Relaxed structures from a DFT study of interstitial B at the C core of the Frank partial of vacancy type in SiC (P63mc)

They can include metastable forms and reference structures, such as a clean host or a free molecule. Learned potentials proposed many of the starting structures, and made any amorphous part.

The defect in the dipole's cell (BC360Si360, charge +2, net moment 1 μB), relaxed in r2SCAN:
721
Lattice="15.9459 -19.0004 0.0069 16.0182 19.0004 0.1043 0 0 12.3107" pbc="T T T"
Si 17.691 -13.536 0.03
C 17.712 -11.623 0.036
Si 3.508 0.338 0.022
C 3.553 2.268 0.031
Si 21.26 -10.862 0.059
C 21.259 -8.983 0.054
C 19.493 -6.54 0.053
Si 21.247 -5.859 0.061
C 16.055 -4.065 0.057
C 21.266 -3.996 0.074
Si 17.817 -3.438 0.074
C 17.894 -1.566 0.108
C 12.75 -1.538 0.09
Si 11.058 -0.911 0.096
Si 16.16 -0.941 0.1
Si 21.369 -0.912 0.125
C 11.079 0.887 0.145
C 16.128 0.925 0.126
Si 9.299 1.047 0.099
Si 14.395 1.542 0.117
C 8.959 2.854 0.099
Si 5.346 2.985 0.074
C 14.285 3.4 0.103
C 19.486 3.421 0.121
Si 10.734 3.746 0.101
Si 21.242 3.989 0.123
Si 16.029 4.054 0.106
C 5.352 4.92 0.064
C 10.679 5.595 0.086
Si 7.101 5.762 0.074
C 21.269 5.849 0.089
C 16.004 5.926 0.092
Si 12.456 6.372 0.087
Si 17.767 6.571 0.091
C 7.124 7.661 0.064
C 12.468 8.248 0.075
Si 10.661 8.682 0.07
Si 19.54 1.551 0.18
C 21.274 0.917 0.271
B 7.525 -0.498 0.647
C 8.056 -3.426 1.316
C 25.257 0.462 1.343
Si 8.009 -5.307 1.418
C 16.756 -16.741 1.533
C 13.223 -14.039 1.517
Si 15.018 -13.483 1.541
C 9.729 -11.11 1.506
Si 13.285 -10.831 1.533
C 13.276 -8.941 1.536
C 7.952 -8.404 1.478
Si 11.528 -8.171 1.512
C 11.546 -6.29 1.508
Si 13.366 -5.853 1.546
C 6.185 -5.687 1.474
Si 9.875 -3.086 1.509
C 2.642 -2.885 1.477
Si 4.469 -2.283 1.48
Si 24.235 -1.104 1.528
Si 0.741 0.335 1.503
Si 27.177 0.53 1.491
C 18.597 -14.176 1.574
Si 20.374 -13.465 1.596
C 15.04 -11.568 1.552
C 20.392 -11.555 1.595
Si 18.598 -10.975 1.579
C 18.602 -9.083 1.579
C 23.93 -8.744 1.598
Si 16.835 -8.453 1.566
Si 22.124 -8.295 1.595
C 16.859 -6.567 1.575
C 22.128 -6.431 1.598
Si 18.624 -5.933 1.592
Si 23.875 -5.707 1.592
C 18.664 -4.062 1.61
C 13.432 -4.003 1.571
C 23.854 -3.888 1.587
Si 15.215 -3.429 1.597
Si 20.412 -3.402 1.619
Si 25.506 -2.975 1.586
C 29.112 -2.935 1.574
C 15.311 -1.563 1.635
C 10.04 -1.244 1.639
Si 13.593 -0.933 1.634
C 4.419 -0.318 1.573
C 30.868 -0.303 1.58
C 6.29 2.415 1.636
C 27.354 2.518 1.575
Si 2.623 2.908 1.559
Si 29.172 3.027 1.602
Si 8.017 3.327 1.64
C 11.667 3.303 1.644
C 16.889 3.436 1.648
Si 23.869 3.796 1.567
Si 13.408 3.984 1.641
C 8.017 5.221 1.619
C 23.926 5.642 1.579
C 13.364 5.832 1.628
C 18.635 5.931 1.633
Si 25.747 5.994 1.599
Si 9.771 6.1 1.623
Si 15.123 6.534 1.629
Si 20.41 6.506 1.625
C 9.796 7.978 1.611
Si 7.982 8.383 1.602
C 15.123 8.42 1.615
C 20.416 8.39 1.607
Si 23.993 8.706 1.593
Si 13.33 8.94 1.612
Si 18.656 9.077 1.611
C 13.323 10.838 1.598
C 18.648 10.98 1.599
Si 11.515 11.298 1.594
Si 22.208 11.397 1.592
Si 16.863 11.635 1.598
C 11.503 13.212 1.584
C 16.853 13.561 1.587
Si 13.222 14.087 1.58
Si 18.649 14.181 1.587
Si 14.967 16.756 1.576
C 20.505 -1.542 1.656
Si 18.749 -0.937 1.653
C 8.854 -0.195 1.718
C 13.578 0.911 1.661
C 18.698 0.927 1.706
Si 11.847 1.491 1.677
Si 16.963 1.56 1.671
C 22.084 3.359 1.667
Si 18.637 4.055 1.655
Si 22.165 1.515 1.85
C 7.426 -0.848 2.044
Si 6.052 0.533 2.088
Si 7.227 -2.642 2.814
Si 24.473 1.274 2.826
C 14.024 -16.69 3.038
Si 10.638 -10.587 3.048
C 10.612 -8.699 3.047
Si 8.863 -7.889 3.017
C 8.865 -5.997 2.981
Si 10.694 -5.616 3.043
Si 5.328 -4.961 3.014
C 5.374 -2.988 2.995
Si 15.847 -16.087 3.069
C 15.899 -14.165 3.083
Si 17.692 -13.536 3.109
Si 12.373 -13.303 3.055
C 17.713 -11.622 3.114
C 12.382 -11.392 3.068
Si 15.938 -10.965 3.096
Si 21.259 -10.862 3.137
C 15.943 -9.073 3.099
C 21.258 -8.983 3.132
Si 14.189 -8.376 3.08
Si 19.478 -8.423 3.123
Si 24.804 -8.037 3.136
C 14.217 -6.5 3.087
C 19.493 -6.54 3.13
C 24.808 -6.168 3.131
Si 16.001 -5.935 3.113
Si 21.247 -5.859 3.138
Si 26.529 -5.268 3.129
C 16.055 -4.065 3.134
C 10.754 -3.75 3.058
Si 12.593 -3.368 3.108
Si 23.002 -3.313 3.124
C 26.5 -3.34 3.123
Si 28.159 -2.335 3.107
C 23.165 -1.418 3.097
C 1.653 -0.314 3.05
C 28.051 -0.272 3.057
Si 3.446 0.326 3.1
Si 29.939 0.357 3.111
C 3.546 2.271 3.107
C 24.688 3.091 3.088
Si 26.533 3.32 3.119
C 5.345 4.949 3.141
C 26.593 5.241 3.138
Si 23.068 6.322 3.128
C 7.124 7.665 3.143
C 23.074 8.195 3.131
Si 10.661 8.682 3.148
Si 21.321 8.948 3.143
C 10.667 10.561 3.135
C 21.309 10.842 3.134
C 15.979 10.983 3.139
Si 14.179 11.551 3.135
Si 19.544 11.585 3.136
C 14.154 13.493 3.122
C 19.542 13.514 3.125
Si 15.933 14.189 3.124
C 15.903 16.119 3.117
Si 17.718 16.757 3.126
C 21.266 -3.996 3.152
Si 17.817 -3.438 3.152
C 17.895 -1.566 3.185
C 12.739 -1.538 3.168
Si 11.043 -0.916 3.183
Si 16.161 -0.94 3.178
Si 21.369 -0.912 3.202
C 11.037 0.879 3.209
C 16.132 0.925 3.206
Si 9.236 1.004 3.238
Si 14.401 1.542 3.197
C 8.959 2.843 3.18
Si 5.333 3.043 3.162
C 14.288 3.401 3.181
C 19.486 3.421 3.199
Si 10.728 3.741 3.179
Si 21.242 3.989 3.201
Si 16.031 4.054 3.185
C 10.678 5.594 3.165
Si 7.103 5.77 3.153
C 21.269 5.849 3.167
C 16.005 5.927 3.17
Si 12.455 6.372 3.165
Si 17.768 6.571 3.169
C 12.467 8.247 3.153
C 17.768 8.465 3.153
Si 15.992 9.078 3.152
C 21.275 0.917 3.349
Si 19.541 1.551 3.258
C 8.05 -3.39 4.396
C 25.257 0.462 4.42
Si 8.002 -5.286 4.497
Si 6.09 0.481 4.475
C 16.755 -16.741 4.613
C 13.223 -14.039 4.595
Si 15.018 -13.483 4.618
C 15.04 -11.568 4.63
C 9.729 -11.109 4.584
Si 13.285 -10.831 4.611
C 13.276 -8.941 4.614
Si 16.835 -8.453 4.643
C 7.95 -8.406 4.557
Si 11.529 -8.173 4.59
C 11.549 -6.293 4.586
Si 13.366 -5.854 4.624
C 6.184 -5.682 4.552
C 13.433 -4.004 4.648
Si 9.87 -3.08 4.59
C 2.635 -2.889 4.553
Si 4.458 -2.283 4.555
Si 24.236 -1.103 4.606
C 4.374 -0.329 4.64
Si 0.744 0.335 4.591
Si 27.177 0.53 4.569
Si 2.622 2.908 4.643
Si 23.869 3.796 4.645
C 18.597 -14.175 4.654
Si 20.373 -13.463 4.685
C 20.391 -11.553 4.677
Si 18.598 -10.974 4.658
C 18.602 -9.083 4.657
C 23.93 -8.743 4.676
Si 22.124 -8.294 4.673
C 16.859 -6.567 4.652
C 22.128 -6.43 4.676
Si 18.624 -5.933 4.669
Si 23.875 -5.707 4.67
C 18.664 -4.062 4.688
C 23.854 -3.888 4.664
Si 15.215 -3.429 4.674
Si 20.413 -3.402 4.697
Si 25.506 -2.975 4.663
C 29.112 -2.935 4.652
C 15.31 -1.563 4.71
C 20.505 -1.542 4.734
C 10.017 -1.24 4.728
Si 13.592 -0.933 4.708
Si 18.75 -0.937 4.731
C 30.869 -0.304 4.663
C 13.569 0.911 4.731
Si 11.833 1.487 4.739
Si 16.965 1.56 4.749
C 6.274 2.425 4.71
C 27.354 2.518 4.652
Si 29.171 3.027 4.68
Si 8.008 3.325 4.712
C 11.666 3.3 4.718
C 16.89 3.436 4.726
C 22.084 3.359 4.745
Si 13.407 3.983 4.717
Si 18.638 4.055 4.734
C 8.016 5.22 4.696
C 23.926 5.642 4.657
C 13.364 5.832 4.706
C 18.635 5.931 4.711
Si 25.747 5.994 4.677
Si 9.77 6.099 4.701
Si 15.123 6.534 4.706
Si 20.411 6.506 4.703
C 9.796 7.978 4.689
Si 7.982 8.384 4.681
C 15.122 8.42 4.693
C 20.416 8.389 4.686
Si 23.992 8.705 4.671
Si 13.33 8.94 4.69
Si 18.656 9.078 4.689
C 13.323 10.838 4.676
C 18.648 10.981 4.678
Si 11.515 11.298 4.672
Si 22.209 11.4 4.671
Si 16.863 11.635 4.676
C 11.503 13.212 4.662
C 16.851 13.56 4.665
Si 13.222 14.087 4.659
Si 18.647 14.18 4.664
Si 14.967 16.756 4.656
C 8.796 -0.217 4.788
C 18.699 0.927 4.784
Si 22.165 1.515 4.929
C 7.446 -0.699 5.11
Si 7.224 -2.538 5.864
Si 24.474 1.273 5.904
C 14.022 -16.69 6.116
Si 15.846 -16.087 6.147
Si 12.373 -13.303 6.133
C 12.382 -11.391 6.145
Si 10.637 -10.586 6.126
C 10.612 -8.697 6.124
Si 8.862 -7.885 6.092
C 8.865 -5.992 6.053
Si 10.694 -5.617 6.119
Si 5.334 -4.944 6.089
C 10.757 -3.754 6.132
C 5.379 -2.969 6.067
C 1.681 -0.309 6.136
C 28.049 -0.272 6.135
C 15.898 -14.164 6.161
Si 17.69 -13.535 6.187
C 17.712 -11.622 6.192
Si 15.937 -10.965 6.173
Si 21.259 -10.86 6.216
C 15.943 -9.073 6.177
C 21.258 -8.981 6.21
Si 14.189 -8.376 6.158
Si 19.478 -8.423 6.2
Si 24.804 -8.036 6.214
C 14.217 -6.5 6.165
C 19.493 -6.539 6.208
C 24.808 -6.168 6.208
Si 16.001 -5.935 6.19
Si 21.247 -5.859 6.216
Si 26.528 -5.268 6.207
C 16.055 -4.065 6.212
C 21.266 -3.996 6.23
Si 12.594 -3.368 6.184
Si 17.817 -3.438 6.229
Si 23.002 -3.313 6.201
C 26.5 -3.34 6.201
Si 28.158 -2.335 6.185
C 12.743 -1.539 6.242
C 23.165 -1.418 6.175
Si 11.05 -0.913 6.248
Si 3.505 0.337 6.177
Si 29.935 0.357 6.189
C 3.55 2.269 6.186
Si 5.341 2.994 6.234
C 24.688 3.091 6.166
Si 26.533 3.32 6.197
C 5.349 4.928 6.221
C 26.593 5.241 6.216
C 10.677 5.592 6.241
Si 7.1 5.765 6.231
C 21.269 5.849 6.244
C 16.004 5.927 6.248
Si 23.068 6.322 6.206
Si 12.455 6.371 6.242
Si 17.767 6.571 6.247
C 7.123 7.664 6.22
C 12.467 8.247 6.231
C 23.073 8.195 6.209
C 17.768 8.465 6.231
Si 10.661 8.682 6.226
Si 21.321 8.95 6.221
Si 15.992 9.078 6.229
C 10.667 10.561 6.212
C 21.31 10.844 6.212
C 15.979 10.983 6.217
Si 14.179 11.552 6.213
Si 19.547 11.59 6.213
C 14.155 13.494 6.2
C 19.547 13.52 6.203
Si 15.935 14.19 6.202
C 15.906 16.121 6.196
Si 17.724 16.762 6.205
C 17.894 -1.566 6.262
Si 16.16 -0.94 6.254
Si 21.37 -0.912 6.28
C 11.04 0.882 6.278
C 16.128 0.925 6.281
Si 9.239 1.001 6.321
Si 14.395 1.542 6.27
Si 19.541 1.551 6.336
C 8.955 2.837 6.255
C 14.286 3.4 6.258
C 19.486 3.421 6.277
Si 10.727 3.739 6.253
Si 21.243 3.989 6.279
Si 16.03 4.054 6.262
C 21.275 0.916 6.427
C 8.058 -3.382 7.456
C 25.257 0.462 7.499
C 7.951 -8.403 7.634
C 6.187 -5.676 7.628
Si 8.004 -5.277 7.565
C 2.643 -2.884 7.632
Si 4.472 -2.279 7.626
Si 27.176 0.53 7.647
C 16.754 -16.741 7.689
C 18.596 -14.176 7.73
C 13.223 -14.039 7.673
Si 15.017 -13.483 7.697
C 15.039 -11.568 7.708
C 9.728 -11.109 7.662
Si 18.598 -10.975 7.735
Si 13.284 -10.831 7.689
C 18.602 -9.083 7.735
C 13.276 -8.941 7.692
Si 16.835 -8.453 7.721
Si 11.528 -8.171 7.668
C 16.859 -6.567 7.73
C 11.547 -6.291 7.665
Si 13.366 -5.853 7.702
Si 18.624 -5.933 7.747
Si 23.875 -5.707 7.747
C 13.432 -4.003 7.726
C 23.854 -3.888 7.742
Si 9.88 -3.083 7.663
Si 25.506 -2.975 7.741
C 29.112 -2.935 7.729
Si 24.235 -1.104 7.684
C 4.428 -0.324 7.723
C 30.867 -0.303 7.737
Si 0.741 0.335 7.66
C 27.354 2.518 7.73
Si 2.621 2.907 7.715
Si 23.869 3.796 7.723
C 23.926 5.642 7.735
Si 23.992 8.707 7.748
Si 11.515 11.298 7.749
Si 22.21 11.405 7.747
C 11.503 13.212 7.74
C 16.854 13.562 7.743
Si 13.222 14.087 7.736
Si 18.651 14.184 7.741
Si 14.967 16.757 7.732
Si 20.373 -13.464 7.754
C 20.391 -11.554 7.752
C 23.93 -8.744 7.753
Si 22.125 -8.295 7.75
C 22.128 -6.431 7.754
C 18.664 -4.062 7.765
Si 15.215 -3.428 7.752
Si 20.412 -3.401 7.774
C 15.31 -1.563 7.788
C 20.505 -1.542 7.811
C 10.051 -1.247 7.799
Si 13.592 -0.934 7.784
Si 18.749 -0.937 7.808
C 8.844 -0.249 7.82
C 13.568 0.911 7.807
Si 11.832 1.489 7.812
Si 16.963 1.56 7.825
C 6.289 2.395 7.777
Si 29.171 3.027 7.758
Si 8.011 3.323 7.787
C 11.666 3.301 7.793
C 16.89 3.436 7.804
C 22.084 3.359 7.823
Si 13.407 3.983 7.794
Si 18.638 4.055 7.811
C 8.016 5.218 7.773
C 13.364 5.831 7.783
C 18.635 5.931 7.789
Si 25.747 5.994 7.754
Si 9.77 6.097 7.777
Si 15.123 6.534 7.784
Si 20.41 6.506 7.781
C 9.796 7.976 7.767
Si 7.982 8.383 7.758
C 15.122 8.42 7.771
C 20.416 8.39 7.763
Si 13.33 8.939 7.767
Si 18.656 9.079 7.766
C 13.323 10.838 7.754
C 18.649 10.983 7.755
Si 16.864 11.636 7.753
C 18.698 0.927 7.861
Si 22.165 1.515 8.007
C 7.537 -0.711 8.163
Si 6.109 0.487 8.156
Si 7.247 -2.579 8.935
Si 24.473 1.274 8.982
C 8.864 -5.986 9.128
C 5.391 -2.964 9.143
C 14.024 -16.69 9.194
Si 15.847 -16.087 9.224
C 15.899 -14.165 9.239
Si 12.372 -13.303 9.21
C 12.382 -11.391 9.223
Si 10.637 -10.586 9.204
C 10.611 -8.696 9.202
Si 14.189 -8.376 9.236
Si 8.862 -7.882 9.169
C 14.217 -6.5 9.243
Si 10.694 -5.612 9.198
Si 5.338 -4.945 9.167
C 10.756 -3.747 9.215
C 1.659 -0.314 9.204
C 28.05 -0.272 9.213
Si 3.456 0.326 9.247
C 24.688 3.091 9.243
Si 17.692 -13.536 9.264
C 17.712 -11.623 9.27
Si 15.938 -10.965 9.251
Si 21.259 -10.863 9.293
C 15.943 -9.073 9.254
C 21.258 -8.983 9.287
Si 19.478 -8.423 9.278
Si 24.804 -8.037 9.292
C 19.493 -6.54 9.286
C 24.808 -6.168 9.286
Si 16.001 -5.935 9.268
Si 21.247 -5.859 9.294
Si 26.529 -5.268 9.285
C 16.055 -4.065 9.29
C 21.266 -3.996 9.307
Si 12.595 -3.366 9.262
Si 17.817 -3.438 9.307
Si 23.002 -3.313 9.279
C 26.5 -3.34 9.279
Si 28.159 -2.334 9.263
C 17.894 -1.566 9.34
C 12.747 -1.538 9.322
C 23.164 -1.418 9.252
Si 11.055 -0.912 9.331
Si 16.16 -0.941 9.332
Si 29.938 0.357 9.267
Si 14.396 1.542 9.345
C 3.547 2.268 9.26
C 8.955 2.833 9.325
Si 5.334 3.026 9.304
Si 26.533 3.32 9.274
C 14.286 3.4 9.335
Si 10.728 3.737 9.329
Si 16.029 4.054 9.339
C 5.347 4.939 9.293
C 26.593 5.241 9.294
C 10.677 5.591 9.318
Si 7.103 5.768 9.306
C 21.269 5.849 9.322
C 16.004 5.926 9.325
Si 23.068 6.322 9.283
Si 12.455 6.37 9.32
Si 17.767 6.571 9.324
C 7.124 7.664 9.297
C 12.467 8.246 9.308
C 23.073 8.196 9.286
C 17.768 8.465 9.308
Si 10.661 8.681 9.303
Si 21.321 8.95 9.298
Si 15.992 9.078 9.307
C 10.667 10.56 9.29
C 21.311 10.846 9.288
C 15.979 10.983 9.294
Si 14.179 11.552 9.29
Si 19.548 11.59 9.291
C 14.155 13.493 9.277
C 19.55 13.522 9.281
Si 15.934 14.189 9.279
C 15.905 16.119 9.273
Si 17.721 16.757 9.28
Si 21.369 -0.912 9.358
C 11.039 0.883 9.352
C 16.128 0.925 9.358
Si 9.234 0.995 9.404
Si 19.54 1.551 9.413
C 19.486 3.421 9.355
Si 21.242 3.989 9.356
C 21.274 0.917 9.505
C 8.057 -3.374 10.54
Si 8.008 -5.282 10.645
Si 6.098 0.458 10.587
C 25.257 0.462 10.576
C 9.728 -11.109 10.739
C 7.951 -8.404 10.71
Si 11.529 -8.172 10.745
C 11.548 -6.291 10.741
C 6.189 -5.677 10.706
Si 9.876 -3.056 10.741
C 2.64 -2.889 10.708
Si 4.464 -2.282 10.703
Si 0.747 0.335 10.745
Si 27.176 0.53 10.724
C 16.757 -16.742 10.768
C 18.598 -14.177 10.808
C 13.223 -14.039 10.75
Si 15.017 -13.483 10.774
Si 20.376 -13.469 10.837
C 15.039 -11.568 10.785
C 20.392 -11.558 10.831
Si 18.599 -10.976 10.813
Si 13.285 -10.831 10.766
C 18.602 -9.084 10.813
C 13.276 -8.941 10.769
C 23.93 -8.744 10.831
Si 16.836 -8.453 10.799
Si 22.125 -8.295 10.828
C 16.859 -6.567 10.808
C 22.128 -6.431 10.831
Si 13.367 -5.853 10.779
Si 18.624 -5.933 10.825
Si 23.875 -5.707 10.825
C 18.663 -4.062 10.843
C 13.433 -4.003 10.803
C 23.854 -3.888 10.82
Si 15.216 -3.429 10.829
Si 25.506 -2.975 10.819
C 29.113 -2.935 10.807
Si 24.235 -1.103 10.761
C 4.384 -0.329 10.788
C 30.871 -0.303 10.817
C 27.354 2.518 10.808
Si 2.624 2.906 10.796
Si 29.171 3.027 10.835
Si 23.869 3.796 10.8
C 8.016 5.217 10.848
C 23.926 5.642 10.812
Si 25.747 5.994 10.832
C 9.796 7.976 10.844
Si 7.982 8.383 10.836
C 15.122 8.42 10.848
C 20.416 8.39 10.84
Si 23.992 8.706 10.825
Si 13.33 8.94 10.845
Si 18.656 9.078 10.843
C 13.323 10.838 10.831
C 18.648 10.982 10.831
Si 11.515 11.298 10.827
Si 22.211 11.402 10.824
Si 16.863 11.635 10.83
C 11.503 13.212 10.817
C 16.853 13.561 10.82
Si 13.223 14.087 10.814
Si 18.649 14.181 10.818
Si 14.968 16.757 10.81
Si 20.412 -3.402 10.852
C 15.312 -1.563 10.866
C 20.504 -1.542 10.889
C 10.038 -1.215 10.876
Si 13.595 -0.935 10.863
Si 18.748 -0.937 10.886
C 8.867 -0.104 10.941
C 13.572 0.91 10.883
C 18.697 0.927 10.939
Si 11.839 1.488 10.892
Si 16.962 1.56 10.903
C 6.277 2.401 10.853
Si 8.004 3.32 10.86
C 11.665 3.3 10.872
C 16.889 3.436 10.881
C 22.084 3.359 10.9
Si 13.407 3.982 10.872
Si 18.637 4.055 10.889
C 13.364 5.831 10.861
C 18.635 5.931 10.866
Si 9.771 6.097 10.854
Si 15.123 6.534 10.861
Si 20.41 6.506 10.858
Si 22.165 1.515 11.084
C 7.457 -0.585 11.452
Si 7.22 -2.648 12.035
Si 24.473 1.273 12.059
Si 8.864 -7.887 12.245
C 8.867 -5.994 12.204
Si 5.33 -4.96 12.247
C 5.374 -2.979 12.225
C 14.023 -16.69 12.271
Si 15.847 -16.087 12.301
C 15.899 -14.165 12.316
Si 12.373 -13.303 12.288
C 12.382 -11.392 12.301
Si 15.938 -10.965 12.328
Si 10.638 -10.587 12.281
C 15.943 -9.073 12.332
C 10.612 -8.698 12.279
Si 14.189 -8.376 12.314
C 14.217 -6.5 12.321
Si 16.001 -5.935 12.346
Si 10.695 -5.612 12.272
C 10.755 -3.744 12.285
Si 12.596 -3.366 12.34
Si 28.159 -2.335 12.34
C 23.165 -1.418 12.33
C 1.685 -0.31 12.288
C 28.049 -0.272 12.29
Si 29.936 0.357 12.344
C 24.688 3.091 12.321
Si 19.479 -8.423 12.355
Si 24.804 -8.037 12.369
C 24.808 -6.168 12.364
Si 26.528 -5.268 12.362
Si 23.002 -3.313 12.357
C 26.5 -3.34 12.356
Si 26.533 3.32 12.352
C 26.593 5.241 12.371
Si 23.068 6.322 12.36
C 23.074 8.196 12.363
C 17.768 8.465 12.385
Si 21.321 8.949 12.375
Si 15.992 9.078 12.384
C 10.667 10.56 12.368
C 21.309 10.843 12.365
C 15.979 10.983 12.372
Si 14.179 11.552 12.367
Si 19.545 11.586 12.368
C 14.155 13.494 12.355
C 19.544 13.516 12.358
Si 15.935 14.19 12.357
C 15.908 16.121 12.35
Si 17.726 16.762 12.359
